Computed values

We ran transition-state theory on optB88-vdW//r²SCAN+rVV10 on the reaction MoOF3* + H2 → MoHF3(OH)* on amorphous Al2O3 with an OH density of 7.2 per nm², holding the product of O-H* + MoOF4 → O-MoOF3* + HF (1.11 nm² cell, gas at 10 Pa) (remark: not checked against measurements; a lower path may exist; one patch of a glass that a learned potential made; the product can fall back, so it assumes a further step that takes 1 s; the slab has a lower form; with estimated vibrations) and found that its log₁₀ of the net reaction rate per surface site (s⁻¹) at 150 °C, side reactions ignored is -25.3, its log₁₀ of the net reaction rate per surface site (s⁻¹) at 250 °C, side reactions ignored is -22.7, its log₁₀ of the net reaction rate per surface site (s⁻¹) at 350 °C, side reactions ignored is -20.9 and its log₁₀ of the net reaction rate per surface site (s⁻¹) at 450 °C, side reactions ignored is -19.7.
We ran transition-state theory on rev-vdW-DF2//r²SCAN+rVV10 on the reaction Ru(tmm)(CO)3 → Ru(tmm)(CO)2* + CO* (Ru(tmm)(CO)3 = tricarbonyl(trimethylenemethane)ruthenium) at a full inhibitor layer of butanal (bound by butanal → C4H7O* + ½ H2; 6.1 per nm²) on clean Co(0001) surface (1.47 nm² cell, gas at 10 Pa) (remark: not checked against measurements; from a constrained structure, not a true saddle; the final products' energy is unknown; the inhibitors move aside, over an unknown barrier; with estimated vibrations) and found that its log₁₀ of the net reaction rate per surface site (s⁻¹) at 150 °C, side reactions ignored is -69.5, its log₁₀ of the net reaction rate per surface site (s⁻¹) at 250 °C, side reactions ignored is -56.4 and its log₁₀ of the net reaction rate per surface site (s⁻¹) at 350 °C, side reactions ignored is -47.5.
When the reaction [C4H9S]* + MoCl5 → Cl* + [C4H9S]MoCl4 at a full inhibitor layer of butanethiol (bound by BuSH + F* → C4H9S* + HF; 4.2 per nm²), less one molecule per cell, on non-crystalline HfO2 with an areal fluorine density of 6.7 atoms nm⁻² (1.19 nm² cell, gas at 10 Pa) is calculated with transition-state theory on r²SCAN+rVV10 (remark: not checked against measurements; from a constrained structure, not a true saddle; one patch of a glass that a learned potential made; the slab has a lower form; the top may be a constrained point on the way into the layer; with estimated vibrations), the log₁₀ of the net reaction rate per surface site (s⁻¹) at 250 °C, side reactions ignored is 2.0, the log₁₀ of the net reaction rate per surface site (s⁻¹) at 400 °C, side reactions ignored is 1.2 and the log₁₀ of the net reaction rate per surface site (s⁻¹) at 550 °C, side reactions ignored is 0.7.
We ran transition-state theory on HSE06-D3(BJ)//r²SCAN+rVV10 on the reaction [C6H12BO2]* + Ru(tmm)(CO)3 → [C6H12BO2]Ru(tmm)(CO)2* + CO (Ru(tmm)(CO)3 = tricarbonyl(trimethylenemethane)ruthenium) at a full inhibitor layer of pinacolborane (bound by HBpin + H* → BC6H12O2* + H2; 1.7 per nm²), less one molecule per cell, on non-crystalline Si3N4 with 4.3 surface NH2 and 4.3 surface NH per square nanometer (1.16 nm² cell, gas at 10 Pa) (remark: not checked against measurements; its edge-sharing tetrahedra may be unusually reactive; one patch of a glass that a learned potential made; the slab has a lower form; with estimated vibrations) and found that its log₁₀ of the net reaction rate per surface site (s⁻¹) at 150 °C, side reactions ignored is -15.8, its log₁₀ of the net reaction rate per surface site (s⁻¹) at 250 °C, side reactions ignored is -12.8 and its log₁₀ of the net reaction rate per surface site (s⁻¹) at 350 °C, side reactions ignored is -10.7.
When the reaction Si-H* + RuO4 → Si-(RuO4·H)* on Si0.5Ge0.5(100)-(2×1):H (1 H per dimer atom) (1.22 nm² cell, gas at 10 Pa) is calculated with transition-state theory on HSE06-D3(BJ)//r²SCAN+rVV10 (remark: r2SCAN+rVV10 missed its lab check on sticking probabilities; a lower, reacted state exists; its electronic state is in doubt; one random arrangement of the alloy), the log₁₀ of the net reaction rate per surface site (s⁻¹) at 150 °C, side reactions ignored is 3.9, the log₁₀ of the net reaction rate per surface site (s⁻¹) at 250 °C, side reactions ignored is 3.5, the log₁₀ of the net reaction rate per surface site (s⁻¹) at 350 °C, side reactions ignored is 3.2 and the log₁₀ of the net reaction rate per surface site (s⁻¹) at 450 °C, side reactions ignored is 3.0.
When the reaction [C8H17O3P]H* + HfCp(NMe2)3 → [C8H17O3P]Hf(C5H5)(NMe2)2* + HNMe2 (HfCp(NMe2)3 = (cyclopentadienyl)tris(dimethylamido)hafnium) at a full inhibitor layer of octylphosphonic acid (bound by OctPO3H2 → PC8H18O3* + ½ H2; 5.4 per nm²), less one molecule per cell, on clean Cu(111) surface (1.48 nm² cell, gas at 10 Pa) is calculated with transition-state theory on r²SCAN+rVV10 (remark: not checked against measurements; a structure isn't fully relaxed; from a constrained structure, not a true saddle; the final products' energy is unknown; the reference layer relaxed to a lower form; the top may be a constrained point on the way into the layer; with estimated vibrations), the log₁₀ of the net reaction rate per surface site (s⁻¹) at 150 °C, side reactions ignored is -39.6, the log₁₀ of the net reaction rate per surface site (s⁻¹) at 250 °C, side reactions ignored is -32.5 and the log₁₀ of the net reaction rate per surface site (s⁻¹) at 350 °C, side reactions ignored is -27.7.
We ran transition-state theory on HSE06-D3(BJ)//r²SCAN+rVV10 on the reaction O-[C6H11]* + Ru(EtCp)2 → O-Ru(EtCp)* + [C6H11]EtCp (Ru(EtCp)2 = bis(ethylcyclopentadienyl)ruthenium) at a full inhibitor layer of 3-hexyne (bound by hexyne + H* → C6H11*; 2.8 per nm²) on OH-covered Cu2O(100) (5.6 bridging OH per nm²), a model for native Cu oxide (1.43 nm² cell, gas at 10 Pa) (remark: not checked against measurements; from a constrained structure, not a true saddle; the final products' energy is unknown; with estimated vibrations) and found that its log₁₀ of the net reaction rate per surface site (s⁻¹) at 150 °C, side reactions ignored is -60.1, its log₁₀ of the net reaction rate per surface site (s⁻¹) at 250 °C, side reactions ignored is -48.7 and its log₁₀ of the net reaction rate per surface site (s⁻¹) at 350 °C, side reactions ignored is -40.9.
When the reaction HfCl4 → HfCl3* + Cl* at a full inhibitor layer of butanethiol (bound by BuSH → C4H9S* + ½ H2; 5.7 per nm²) on Ru(0001), with a quarter layer of O in hcp hollows (2×2) (1.76 nm² cell, gas at 10 Pa) is calculated with transition-state theory on rev-vdW-DF2//r²SCAN+rVV10 (remark: not checked against measurements; the inhibitors move aside, over an unknown barrier; the product can fall back, so it assumes a further step that takes 1 s; the top may be a constrained point on the way into the layer; with estimated vibrations), the log₁₀ of the net reaction rate per surface site (s⁻¹) at 150 °C, side reactions ignored is -34.7, the log₁₀ of the net reaction rate per surface site (s⁻¹) at 250 °C, side reactions ignored is -30.6 and the log₁₀ of the net reaction rate per surface site (s⁻¹) at 350 °C, side reactions ignored is -27.8.
When the reaction Mo(NtBu)2(NMe2)2 → Mo(NtBu)2(NMe2)* + NMe2* (Mo(NtBu)2(NMe2)2 = bis(tert-butylimido)bis(dimethylamido)molybdenum) on OH-covered wurtzite CoO(0001) (5.7 bridging OH/nm²) as a model for the native oxide on Co (1.40 nm² cell, gas at 10 Pa) is calculated with transition-state theory on r²SCAN+rVV10 (remark: this method missed its lab check on sticking probabilities; a lower path may exist; the product can fall back, so it assumes a further step that takes 1 s; with estimated vibrations), the log₁₀ of the net reaction rate per surface site (s⁻¹) at 150 °C, side reactions ignored is -3.8, the log₁₀ of the net reaction rate per surface site (s⁻¹) at 250 °C, side reactions ignored is -4.6, the log₁₀ of the net reaction rate per surface site (s⁻¹) at 350 °C, side reactions ignored is -7.0 and the log₁₀ of the net reaction rate per surface site (s⁻¹) at 450 °C, side reactions ignored is -8.7.
When the reaction Hf(NMe2)4 → C8H23HfN4* + H* (by C-H scission; Hf(NMe2)4 = tetrakis(dimethylamido)hafnium) at a full inhibitor layer of butylphosphonic acid (bound by BuPO3H2 → PC4H10O3* + H*; 3.8 per nm²) on bare TiSi2(001) in the C54 phase (1.57 nm² cell, gas at 10 Pa) is calculated with transition-state theory on optB88-vdW//r²SCAN+rVV10 (remark: not checked against measurements; an unconfirmed saddle; assumes that the H is carried off; the slab has a lower form; with estimated vibrations), the log₁₀ of the net reaction rate per surface site (s⁻¹) at 150 °C, side reactions ignored is -12.2, the log₁₀ of the net reaction rate per surface site (s⁻¹) at 250 °C, side reactions ignored is -11.3 and the log₁₀ of the net reaction rate per surface site (s⁻¹) at 350 °C, side reactions ignored is -10.6.
We ran transition-state theory on rev-vdW-DF2//r²SCAN+rVV10 on the reaction Y(MeCp)3 → Y(MeCp)2* + MeCp* (Y(MeCp)3 = tris(methylcyclopentadienyl)yttrium) at a full inhibitor layer of aniline (bound by aniline → C6H6N* + ½ H2; 4.5 per nm²), less one molecule per cell, on bare TiN(100) slab (1.78 nm² cell, gas at 10 Pa) (remark: not checked against measurements; a surface atom is drawn up, over an unknown barrier; from a constrained structure, not a true saddle; the final products' energy is unknown; with estimated vibrations) and found that its log₁₀ of the net reaction rate per surface site (s⁻¹) at 150 °C, side reactions ignored is -81.5, its log₁₀ of the net reaction rate per surface site (s⁻¹) at 250 °C, side reactions ignored is -66.4 and its log₁₀ of the net reaction rate per surface site (s⁻¹) at 350 °C, side reactions ignored is -56.1.
We ran transition-state theory on rev-vdW-DF2//r²SCAN+rVV10 on the reaction BuSH → SBu* + H* (by S-H scission, on the surface's metal atoms; BuSH = butanethiol) on distorted cubic TaN(100), bare (1.54 nm² cell, gas at 10 Pa) (remark: this method missed its lab check on sticking probabilities; a structure isn't fully relaxed; its electronic state is in doubt; the ideal slab's distortion is peculiar to this cell) and found that its log₁₀ of the net reaction rate per surface site (s⁻¹) at 150 °C, side reactions ignored is 4.4, its log₁₀ of the net reaction rate per surface site (s⁻¹) at 250 °C, side reactions ignored is 4.4, its log₁₀ of the net reaction rate per surface site (s⁻¹) at 350 °C, side reactions ignored is 4.3 and its log₁₀ of the net reaction rate per surface site (s⁻¹) at 450 °C, side reactions ignored is 4.3.
We ran transition-state theory on ωB97M-V//r²SCAN+rVV10 on the reaction RuCp2 → Ru(C5H5)* + C5H5* (opening one of the surface's Si-O bonds; RuCp2 = bis(cyclopentadienyl)ruthenium) on dried amorphous SiO2, with strained, exposed Si and 1.4 free OH per nm² (1.45 nm² cell, gas at 10 Pa) (remark: r2SCAN+rVV10 missed its lab check on sticking probabilities; an unconfirmed saddle; one patch of a glass that a learned potential made; the product can fall back, so it assumes a further step that takes 1 s; the slab has a lower form; with estimated vibrations) and found that its log₁₀ of the net reaction rate per surface site (s⁻¹) at 150 °C, side reactions ignored is -14.1, its log₁₀ of the net reaction rate per surface site (s⁻¹) at 250 °C, side reactions ignored is -13.7, its log₁₀ of the net reaction rate per surface site (s⁻¹) at 350 °C, side reactions ignored is -13.4 and its log₁₀ of the net reaction rate per surface site (s⁻¹) at 450 °C, side reactions ignored is -13.1.
When the reaction Hf(NMe2)4 → C8H23HfN4* + H* (by C-H scission; Hf(NMe2)4 = tetrakis(dimethylamido)hafnium) on clean Ir(111) surface (1.02 nm² cell, gas at 10 Pa) is calculated with transition-state theory on r²SCAN+rVV10 (remark: this method missed its lab check on sticking probabilities; assumes that the H is carried off; crowded by its periodic images), the log₁₀ of the net reaction rate per surface site (s⁻¹) at 150 °C, side reactions ignored is 4.1, the log₁₀ of the net reaction rate per surface site (s⁻¹) at 250 °C, side reactions ignored is 4.1, the log₁₀ of the net reaction rate per surface site (s⁻¹) at 350 °C, side reactions ignored is 4.0 and the log₁₀ of the net reaction rate per surface site (s⁻¹) at 450 °C, side reactions ignored is 4.0.
When the reaction Ru(tmm)(CO)3 → C7H5O3Ru* + H* (by C-H scission; Ru(tmm)(CO)3 = tricarbonyl(trimethylenemethane)ruthenium) on bare TiC(100) slab (1.21 nm² cell, gas at 10 Pa) is calculated with transition-state theory on rev-vdW-DF2//r²SCAN+rVV10 (remark: this method missed its lab check on sticking probabilities; a lower, reacted state exists; the product can fall back, so it assumes a further step that takes 1 s; with estimated vibrations), the log₁₀ of the net reaction rate per surface site (s⁻¹) at 150 °C, side reactions ignored is -16.6, the log₁₀ of the net reaction rate per surface site (s⁻¹) at 250 °C, side reactions ignored is -16.2, the log₁₀ of the net reaction rate per surface site (s⁻¹) at 350 °C, side reactions ignored is -16.3 and the log₁₀ of the net reaction rate per surface site (s⁻¹) at 450 °C, side reactions ignored is -16.4.
When the reaction Ru(C5H5)* + H2 → RuH* + CpH on amorphous TiO2 with 4.1 OH per nm² after RuCp2 chemisorption by O-H* + RuCp2 → O-Ru(C5H5)* + CpH (1.46 nm² cell, gas at 10 Pa) is calculated with transition-state theory on optB88-vdW//r²SCAN+rVV10 (remark: not checked against measurements; a higher saddle may lie on the way; a structure isn't fully relaxed; includes a rearrangement of the surface; one patch of a glass that a learned potential made; the adsorbed and transition states count from slightly different forms of the surface; the reference surface relaxed to a lower form; with estimated vibrations), the log₁₀ of the net reaction rate per surface site (s⁻¹) at 150 °C, side reactions ignored is -27.8, the log₁₀ of the net reaction rate per surface site (s⁻¹) at 250 °C, side reactions ignored is -21.2, the log₁₀ of the net reaction rate per surface site (s⁻¹) at 350 °C, side reactions ignored is -16.7 and the log₁₀ of the net reaction rate per surface site (s⁻¹) at 450 °C, side reactions ignored is -13.5.